Computed values

Formula  Space group  System  experimental value  Functional  Result
TaIr  Cmmm  -  -  DFT-PBEsol  calculated band gap 0.00 eV
CsYTe2  P63/mmc  -  -  DFT (LDA)  E_f -1.44 eV atom⁻¹
SrLaGe4  I-4m2  -  -  DFT-PBEsol  resistivity ρ at 300 K 87.6 μΩ-cm
LiAgGa2S4  I-42m  -1.2% (001) biaxial strain  -  SevenNet-l3i5 (machine-learned potential)  lowest optical-branch frequency at the BZ center (negative for an imaginary mode) 61.36 1/cm
HfTiZr2S2Se6  P1  -  -  HSE06+D3(BJ)  calculated band gap 0.91 eV
Hf2Ti2CN3  P3m1  -  -  SG4  volume per atom 10.6 Å^3/atom
15R-SiC  R3m  +0.8% biaxial strain in the (11-20) plane  -  non-SCC DFTB (tight binding)  strain energy E_s 2.037 meV atom⁻¹; mean in-plane normal stress in the tension-positive convention 3.751 GPa
wurtzite CdSe  -  ε_[1-100] = +2%, uniaxial  unstrained CdSe (hexagonal, P63mc): band gap = 1.74 eV  DFT-HSE06  calculated direct band gap 1.507 eV